{"formula": "indium gallium aluminum arsenide In2GaAlAs4", "sg": "R3m", "case": "-1.5% uniaxial strain along [0001]", "xc": "GFN1-xTB (tight binding)", "volume [Å³/atom]": 24.4}
{"formula": "Co3Ni2", "sg": "C2/m", "xc": "PBEsol", "volume [Å³/atom]": 10.4}